amorphous InGaZnO4 (cooled at 3 K/ps), Ga atom (bonded to 5 O; to 4 O without the defect; 2.34 Å from the defect) at interstitial H (charge +1; as a hydroxyl; nearest metals Ga at 2.3 Å, Ga at 2.7 Å, In at 2.8 Å, Zn at 2.9 Å and In at 3.0 Å) | DFT-r2SCAN (remark: not checked against measurements; a learned potential made the glass; includes a lasting rearrangement of the glass; without the cell's charged background, about 0.2 eV higher per unit of positive charge; with the core hole its sign may differ) | initial-state Ga 1s binding-energy shift (relative to its element's mean in the defect-free film): 0.25 eV | initial-state Ga 1s binding-energy shift (relative to the same atom without the defect): 0.28 eV